Computed values

With rev-vdW-DF2, we obtain for CH2CH(a) → C2H2(a) + H(a) on the Ru(0001) facet a d(C–H) at the transition state for the bond being cleaved of 1.55 Å, a transition-state imaginary-mode wavenumber with immobile slab atoms, sign dropped of 802 cm⁻¹, a net Bader charge of the adsorbate at the transition state of -0.50 e and a zero-point vibrational energy correction to the forward reaction barrier of -0.10 eV.
Calculations on HCl adsorbed on Co(0001) with detailed balance with unit sticking on rev-vdW-DF2 (remark: this method missed its lab check on binding energies) yield a log10 of the desorption rate constant in s⁻¹ at 200 °C of 11.6, a log10 of the desorption rate constant in s⁻¹ at 300 °C of 11.9 and a log10 of the desorption rate constant in s⁻¹ at 400 °C of 12.1.